First-principles data

At the DD-PBE0 on HSE06 geometries level, a Sc(Mg) center in magnesium oxide (MgO) (charge 0, spin 1/2, about D4h symmetry, nucleus: O with 5 Mg at 2.08 to 2.13 Å and 1 Sc at 2.14 Å, 2.14 Å from the atom with the most spin, mean of 2 alike) shows an isotropic ¹⁷O hyperfine coupling a of 1.77 MHz, an axial ¹⁷O hyperfine coupling b (A∥ = a + 2b) of -0.52 MHz, a quadrupole coupling eQVzz/h of ¹⁷O of 0.94 MHz and a net spin on the atom (in its Voronoi cell) of 0.002 electrons.
According to r²SCAN+rVV10//rev-vdW-DF2, Ir(EtCp)(chd) adsorbed on Ir(111) precovered with 3.7 NH per nm² (1.61 nm² cell, chd: 1,3-cyclohexadiene) (remark: the same calculation in rev-vdW-DF2 missed its lab check on clean surfaces; the layer has a lower arrangement that the search missed; the search may have missed a lower arrangement of the layer; it binds differently on the clean surface) has a change in adsorption energy from the clean surface (positive if weaker) of 0.55 eV.
At the r2SCAN level, the (Ba(Hf)–H(i)) defect complex in monoclinic HfO2 (net spin 0 μB at charge +1 and 1 μB at charge 0) (remark: one charge is never the lowest (negative U); from an extrapolated curve; such values missed their lab check) shows a relaxation energy (charge +1, from the geometry of charge 0) of 4.05 eV and a Huang Rhys factor (charge +1, from the geometry of charge 0) of 99.
At the PBE0-D3(BJ)/SMD//B3LYP-D4 level, the aqueous oxidation of the Ge-Ge bond of Ge(OGeH3)3-GeH3 (a cluster model of germanium under its native oxide) by H2O2 (3 further explicit waters, etchant at 1 mol/L, multistep oxidation) (remark: this method missed its lab check; in ωB97M-V/SMD it lies below a neighboring minimum, so is no barrier from that side) shows a Gibbs energy of the first transition state relative to the separated reactants (Ge-O forms and 2 H transfers, 25 °C) of 74.9 kJ/mol.
At the harmonic transition-state theory on optB88-vdW//rev-vdW-DF2 level, the reaction Ni(EtCp)2* → Ni(cyclo[C(CHCH3)CHCHCHCH])(EtCp)* + H* on Ni-terminated δ-Ni2Si(100) (axes b < a < c) (remark: the same calculation in rev-vdW-DF2 missed its lab check on barriers; an adsorbate's ring lies on the surface, and has nearly left its metal) shows a log10 of the backward rate constant in s⁻¹ (300 °C, per site at unit coverages) of -11.0.
According to r²SCAN+rVV10//rev-vdW-DF2, Al(C2H5)2Cp adsorbed on Al/Ru-terminated RuAl(110) (remark: the same calculation in rev-vdW-DF2 missed its lab check on binding energies; an adsorbate's ring lies on the surface, and has nearly left its metal; the slab's lower magnetic state isn't used) has a harmonic free energy of adsorption at 10 Pa (200 °C) of -2.02 eV, a harmonic free energy of adsorption at 10 Pa (300 °C) of -1.67 eV and a harmonic free energy of adsorption at 10 Pa (400 °C) of -1.33 eV.
According to HSE06, an O vacancy with added NH near the interface of amorphous Al2O3 on amorphous InGaZnO4 (0.4 Å into the amorphous Al2O3 from interface 2) (remark: one site in one model; shallow levels aren't counted; the passivant doesn't stay bonded at the defect; includes a wider rearrangement of the stack; a more oxidized form may be more stable; a charge that is stable in HSE06 wasn't tried in r2SCAN) has a stable charge with the Fermi level at the VBM of amorphous InGaZnO4 of 6 e.
At the r²SCAN on HSE06 geometries level, Se on O's site in α-Al2O3 (R-3c) (charge +1, spin 1/2, about C2 symmetry, nucleus: O with 4 Al at 1.83 to 2.11 Å, 2.77 Å from the atom with the most spin, mean of 2 alike) (remark: this charge is never the stable one; in a test radical the isotropic part was over 25% off the all-electron value) shows an isotropic ¹⁷O hyperfine coupling a of -6.26 MHz and an axial ¹⁷O hyperfine coupling b (A∥ = a + 2b) of -2.91 MHz.
At the harmonic transition-state theory on RPBE//rev-vdW-DF2 level, the reaction HCOOH* → COOH* + H* on Ru(0001) precovered with 3.1 Me-amd per nm² (1.59 nm² cell, Me-amd: N,N'-dimethylacetamidinate) shows a log10 of the backward rate constant in s⁻¹ (300 °C, per site at unit coverages) of 2.9.
At the r²SCAN ΔSCF on r²SCAN+rVV10 geometries level, a Zn atom (in C2H5OZn; bonded to O, and to 2 O of the surface) of the adsorbed product of the step O-ZnEt* + H2O2 → O-Zn(OEt)* + H2O (earlier: ZnEt2 binds at O-H and loses Et as C2H6) on hydroxylated wurtzite ZnO(0001), with 5.6 bridging OH per nm² (coverage 0.92 per nm²) (remark: its lab check passed, but had no case like this; the slab has an unscreened polarization field; the slab's own field lowers the top's lines by roughly 0.2 eV against the substrate's; its calibration, in a metal, may not carry over; the product may have lower forms) shows a core-level Zn 2p3/2 binding energy (from the vacuum level of the adsorbate-free surface, calibrated to one measured line) of 1024.49 eV.
At the r2SCAN level, an In atom (with a share of the trapped electrons; neighbours O at 2.16, 2.16, 2.20 and 2.29 Å; nearest metal Ga at 2.91 Å; 1.46 Å from the defect) at an O vacancy (charge 0; the missing O was bonded to 2 In and 1 Ga; nearest metals In at 1.5 Å, In at 1.8 Å, Ga at 2.2 Å, In at 3.6 Å and Ga at 3.7 Å) in amorphous In-Ga-Zn oxide (In:Ga:Zn = 3:2:1) (remark: such values missed their lab check, which had only other elements; a learned potential made the glass; the structure isn't a minimum in HSE06) shows a quadrupole coupling C_Q of ¹¹⁵In of 178 MHz and a field-gradient asymmetry η of 0.47.
According to r²SCAN+rVV10, a gain peak (mostly the O-H stretch of OH bonded to Si) in the infrared difference spectrum (after less before, reacting groups only, field normal to the surface, 20 cm-1 line width) of the step O-H* + SiMe3(NMe2) → O-SiMe3* + HNMe2 on α-cristobalite SiO2(101) surface with 4.9 single silanol groups per nm² (1.6 nm² cell) (remark: not checked against measurements; the product may have lower forms) has an infrared intensity gained (per cell, as that of one line of the same height) of 14 km/mol.
At the r²SCAN+rVV10 level, a single Mo adatom on Cl-terminated Si(111) (one Cl per surface Si atom) (remark: this method missed its lab check on metal adatoms; one such structure, met by chance) shows an adsorption energy from the free atom, once it has entered or rearranged the surface of -3.572 eV.
According to r²SCAN+rVV10, the band of the rock of CH3 bonded to C (mixed with the twist of CH2 bonded to C and Zn; the higher in wavenumber of 2 such; one mode per cell) at the reacting site after the step O-H* + ZnEt2 → O-ZnEt* + C2H6 on amorphous InGaZnO4 surface with 6.9 OH groups per nm² (1.2 nm² cell) (remark: one small patch, and a learned potential made the glass; noisy force constants; the product may have lower forms) has a share of the named motion in the band of 44 %.
According to HSE06, a Ga vacancy near the interface of HfO2 on GaN(0001) (3.5 Å into the GaN from interface 1, the Ga face, (0001), of GaN against HfO2, at a site bonded to 4 N) (remark: one site in one model) has a net spin moment (charge state -1) of 2 μB, a shortest distance across the vacancy, N-N (charge state -1) of 3.43 Å and a largest Hirshfeld spin of one atom, on N (charge state -1) of 0.74 μB.
At the transition-state theory with Eckart tunneling on ωB97M-V//ωB97X-D3(BJ) level, the homogeneous gas-phase protolytic reaction between SiCl(CH3)3 and CH3SH producing SiCl(CH3)2(SCH3) and CH4 (remark: this method missed its lab check on rates) shows a log10 of the rate constant in cm³ molecule⁻¹ s⁻¹ (100 °C, high-pressure limit) of -44.9, a log10 of the rate constant in cm³ molecule⁻¹ s⁻¹ (200 °C, high-pressure limit) of -38.5, a log10 of the rate constant in cm³ molecule⁻¹ s⁻¹ (300 °C, high-pressure limit) of -34.3 and a log10 of the rate constant in cm³ molecule⁻¹ s⁻¹ (400 °C, high-pressure limit) of -31.4.